Calculated properties

## pair of neutral Lu and Pb atoms in vacuum, lowest electronic state found, classical scattering by the repulsive part of the potential, by centre-of-mass energy
scalar-relativistic Hartree-Fock results
remark: not checked against measurements
elastic momentum-transfer cross section Qm at 100 eV: 6.02 Å²
elastic momentum-transfer cross section Qm at 300 eV: 3.85 Å²
elastic momentum-transfer cross section Qm at 1000 eV: 2.25 Å²
elastic momentum-transfer cross section Qm at 3000 eV: 1.31 Å²